Simulation summary

alpha-Ba2ZrF8; r2SCAN+rVV10; V/N: 14.4 Å³/atom
GaO (space group Pbca, orthorhombic); DFT-r2SCAN; V/N: 14.3 Å³/atom
CaCdZnSb2 (space group P3m1); DFT-r2SCAN; V/N: 27.3 Å³/atom
Rb3O (space group P6_3/mcm, hexagonal); optB86b-vdW; V/N: 49.3 Å³/atom